Simulation summary

Sc2Ti2O7 (space group Fd-3m) by r²SCAN → electron effective mass m* 1.21 m_0
WS2 (space group P-6m2), +1.5% biaxial strain in the (0001) plane, other dimensions held by GFN1-xTB (tight binding) (remark: doubtful: it relaxed to a cell whose proportions differ from the given one's by over 8%) → electron effective mass m* 0.56 m_0
C18H10Cl2O2S2 (space group P-1), pressure: 1 GPa by r2SCAN+D4 (remark: doubtful) → electron effective mass m* 5.10 m_0
Pb7S3Se3Te (space group R3m) by r²SCAN (remark: doubtful) → electron effective mass m* 0.18 m_0
monoclinic TaBiBa2O6, +3% (010) biaxial strain, out-of-plane dimension fixed by HLE16 (remark: doubtful) → electron effective mass m* 0.62 m_0
ordered CdS0.25Se0.75 (space group Pmm2) by TASK → electron effective mass m* 0.16 m_0
Ag2LiSbSe4 (space group P-42m) by AM05 → electron effective mass m* 0.74 m_0
GaAlFe2K2H12 (space group C2), +3% equibiaxial strain in (001) by PBEsol → electron effective mass m* 1.33 m_0